{"compound": "In1 La1 Te2", "space_group": "R-3m, rhombohedral", "method": "r²SCAN+rVV10", "m_e* [m₀]": 0.67}
{"compound": "Li4FeSi2O7", "space_group": "Cc", "method": "r²SCAN+U", "m_e* [m₀]": 41.00}
{"compound": "O6 Pb2 Sb1 Y1", "space_group": "Fm-3m, cubic", "method": "r²SCAN", "m_e* [m₀]": 0.33}
{"compound": "Na5YW4O16", "space_group": "I41/a", "method": "r²SCAN", "m_e* [m₀]": 5.30}
{"compound": "F6 Li2 Mg1 Tl2", "space_group": "R-3m, rhombohedral", "method": "r²SCAN", "m_e* [m₀]": 0.66}
{"compound": "LaNbNi2Sn2", "space_group": "Pmn21", "method": "r²SCAN", "m_e* [m₀]": 0.77}
{"compound": "Bi1 O6 Sb1 Zn2", "space_group": "R3, rhombohedral", "method": "r²SCAN", "m_e* [m₀]": 0.41}
{"compound": "C₂₀H₁₈Cr", "space_group": "P2₁/c, monoclinic", "method": "r²SCAN+rVV10", "m_e* [m₀]": 50.00}
{"compound": "Fe₄(C₂O₄)(PO₄)₂·2H₂O", "space_group": "P2₁/c, monoclinic", "method": "r²SCAN+U+rVV10", "m_e* [m₀]": 9.90}
{"compound": "cubic silver niobate", "method": "r²SCAN", "m_e* [m₀]": 0.44}
{"compound": "MgZnNi4O8", "space_group": "C2/m", "method": "r²SCAN+U", "m_e* [m₀]": 0.89}
{"compound": "Br8 Na6 Pb1", "space_group": "Fm-3m, cubic", "method": "r²SCAN+rVV10", "m_e* [m₀]": 0.66}